Computed values

- LaTiBiO6 in P312, constrained to the LaZrBiO6 lattice: WC calculated bandgap energy 1.3 eV
- Zr2TiS5Se in Cm: r²SCAN+rVV10 density 3.900 g/cm³, mean NN distance 2.507 Å, unit-cell edge length a 13.27 Å, b 3.616 Å, c-axis length 8.649 Å, lattice parameter β (conventional cell) 105.6 deg
- TiRu5Si4 in P4/mmm: WC DOS within ~0.2 eV of EF 0.211 states/eV per atom
- Ba4Pd4Te3Se in Imm2, biaxial ε∥ = +2%, (010) plane: DFT-r2SCAN volume 29 Å^3/atom
- Au2Cu2SnSb in I4mm: SOGGA11 E_form -0.1 eV/atom
- TiMoPtAl3 in Amm2: HSEsol volume 15 Å^3/atom
- Ca2PtSn in P4/mmm: PET-OMAD-S (machine-learned potential) bulk modulus B0 50 GPa
- ZrTa2C in P63/mmc: DFT-PBEsol E_form -0.4 eV/atom
- SiTe in Fm-3m: rSCAN DOS within ~0.2 eV of EF 0.235 states/eV per atom, mean Fermi velocity ⟨vF⟩ 7.261 10⁵ m/s
- K2OsO2Br2Cl2 in Fmmm: DFT-r2SCAN (remark: doubtful) directional harmonic mean hole mass ⟨1/mh*⟩⁻¹ 2.002 m_e
- PdAu2Ga in Fmmm: DFT-HSE06 DOS within ~0.4 eV of EF 0.260 states/eV per atom
- K2Cd2SSe2 in C2/m: optB88-vdW E_form -1.0 eV/atom
- Cs2KMoBr3F3 in Fmm2: r²SCAN+D3(BJ)-ATM (remark: doubtful) directional harmonic mean hole mass ⟨1/mh*⟩⁻¹ 6.117 m_e
- Ca2RhPt3 in R-3m: rev-vdW-DF2 calculated bandgap energy 0.0 eV
- YSc4InN6 in P-3m1: DFT-HSE06 calculated min. direct gap 2.288 eV
- BaRuIrGe2 in F222: HISS DOS within ~0.4 eV of EF 0.279 states/eV per atom